DFT results

a-HfO₂-TiO₂-Al₂O₃-ZrO₂ (33.5 mol% TiO₂, 13 mol% ZrO₂ and 8.1 mol% Al₂O₃, balance HfO₂)
functional: r2SCAN+rVV10
remark: a learned potential made the glass
mean Born charge (Al): 3.13 e
mean Born charge (Hf): 5.11 e
mean Born charge (O): -2.45 e
mean Born charge (Ti): 4.81 e
mean Born charge (Zr): 5.22 e